compound & space group & theory & remark & formation energy referenced to the C2/m phases of GeAsSe and GePSe [meV atom⁻¹] \\
\hline
Ge4As3PSe4 & P1, no. 1 & DFT-LDA & doubtful: it includes the strain energy of another functional's geometry & 3.004 \\